First-principles data

UCoGa₅ (space group P4/mmm) (+1.5% biaxial strain in the (001) plane) was studied in r2SCAN, where its ε⊥ (normal to the (001) plane) equals -1.010 %.
Within r2SCAN, MnRu4Pb3 (space group I4/mmm) (-0.8% biaxial strain in the (001) plane) is found to have an ε⊥ (normal to the (001) plane) of 0.743 %.
BaPtSi₃ (space group I4mm) (-1.5% biaxial strain in the (001) plane) was studied in r2SCAN, where its ε⊥ (normal to the (001) plane) equals 1.078 %.
Bi2OS2 (space group P4/nmm) (-0.75% biaxial strain in the (001) plane) was studied in HSE06+D3, where its ε⊥ (normal to the (001) plane) equals 0.574 %.
BaCuTe₂ (space group P4/nmm) (+1% biaxial strain in the (001) plane) was studied in r2SCAN, where its ε⊥ (normal to the (001) plane) equals -0.658 %.
Within r2SCAN, MoPt₃Cu₂ (space group P4/mmm) (-1% biaxial strain in the (001) plane) is found to have an ε⊥ (normal to the (001) plane) of 1.304 %.
Pd₂CuGa (space group P4/mmm) (-0.8% biaxial strain in the (001) plane) was studied in r2SCAN, where its ε⊥ (normal to the (001) plane) equals 1.108 %.
Within r2SCAN, Hf₂VIn (space group P4/mmm) (+1% biaxial strain in the (001) plane) is found to have an ε⊥ (normal to the (001) plane) of -1.396 %.
Within PBEsol, LaMn2GeSi (space group I4mm) (+0.5% biaxial strain in the (001) plane) is found to have an ε⊥ (normal to the (001) plane) of -0.538 %.
Ta₄Rh (space group I4/m) (+3% biaxial strain in the (001) plane) was studied in r2SCAN, where its ε⊥ (normal to the (001) plane) equals -3.509 %.
Ta₂Ir₅RuGe₄ (space group I4/mmm) (+0.8% biaxial strain in the (001) plane) was studied in r2SCAN, where its ε⊥ (normal to the (001) plane) equals -0.685 %.
Within PBEsol, Zr₄Co₃NiSi₄ (space group I-42m) (+1% biaxial strain in the (001) plane) is found to have an ε⊥ (normal to the (001) plane) of -0.782 %.
Within r2SCAN, BaSrMnZn₂As₂O₂ (space group I4mm) (+0.5% biaxial strain in the (001) plane) is found to have an ε⊥ (normal to the (001) plane) of -0.440 %.
Within PBEsol, NpCu4Al8 (space group I4/mmm) (+4.5% biaxial strain in the (001) plane) is found to have an ε⊥ (normal to the (001) plane) of -2.512 %.
Within HSE06, Ruddlesden–Popper Li₂SrNb₂O₇ (space group I4/mmm) (+0.5% biaxial strain in the (001) plane) is found to have an ε⊥ (normal to the (001) plane) of -0.673 %.
tetragonal Mo₂B (space group I4/mcm) (-0.5% biaxial strain in the (001) plane) was studied in r2SCAN, where its ε⊥ (normal to the (001) plane) equals 0.438 %.
Within r2SCAN, Y4Hf3 (space group I4/mmm) (+2% biaxial strain in the (001) plane) is found to have an ε⊥ (normal to the (001) plane) of -2.892 %.
Within r2SCAN, TaNbCo₄Mo₂ (space group P-4m2) (+0.5% biaxial strain in the (001) plane) is found to have an ε⊥ (normal to the (001) plane) of -0.721 %.
LaAgIn₅ (space group P4/mmm) (-1.5% biaxial strain in the (001) plane) was studied in r2SCAN, where its ε⊥ (normal to the (001) plane) equals 1.681 %.
Within r2SCAN, CdHgOTe (space group P-4) (-0.75% biaxial strain in the (001) plane) is found to have an ε⊥ (normal to the (001) plane) of 1.183 %.
Within r2SCAN, NbW₆Al (space group P4/mmm) (+1.6% biaxial strain in the (001) plane) is found to have an ε⊥ (normal to the (001) plane) of -1.669 %.
Sr₃Cu₂Fe₂O₅S₂ (space group I4/mmm) (+2% biaxial strain in the (001) plane) was studied in r2SCAN, where its ε⊥ (normal to the (001) plane) equals -1.915 %.
SrAg₂Si₂ (space group I4/mmm) (+2% biaxial strain in the (001) plane) was studied in r2SCAN, where its ε⊥ (normal to the (001) plane) equals -1.705 %.
FeGaO₄ (space group I4₁md) (-0.8% biaxial strain in the (001) plane) was studied in r2SCAN, where its ε⊥ (normal to the (001) plane) equals 0.529 %.
Within r2SCAN, Zr₂Ta₃NbN₂ (space group P4mm) (-0.8% biaxial strain in the (001) plane) is found to have an ε⊥ (normal to the (001) plane) of 0.756 %.
TaFeGa₅ (space group P4/mmm) (-2.25% biaxial strain in the (001) plane) was studied in r2SCAN, where its ε⊥ (normal to the (001) plane) equals 2.254 %.
Within r2SCAN, Sr₂Ti₂Sb₂OF₂ (space group I4/mmm) (+2% biaxial strain in the (001) plane) is found to have an ε⊥ (normal to the (001) plane) of -2.131 %.
NbAu (space group P4/mmm) (-1% biaxial strain in the (001) plane) was studied in r2SCAN, where its ε⊥ (normal to the (001) plane) equals 1.345 %.
Within r2SCAN, Al₃Sc₂In₂N₇ (space group I4/mmm) (-1.5% biaxial strain in the (001) plane) is found to have an ε⊥ (normal to the (001) plane) of 1.245 %.
Within PBEsol, MnPd₃Zn₄ (space group P4/mmm) (-2% biaxial strain in the (001) plane) is found to have an ε⊥ (normal to the (001) plane) of 3.671 %.
RbKCdO₂ (space group I4mm) (+3% biaxial strain in the (001) plane) was studied in HSE06, where its ε⊥ (normal to the (001) plane) equals -1.418 %.
Within r2SCAN, La₂InO₂ (space group I4/mmm) (+1.6% biaxial strain in the (001) plane) is found to have an ε⊥ (normal to the (001) plane) of -3.887 %.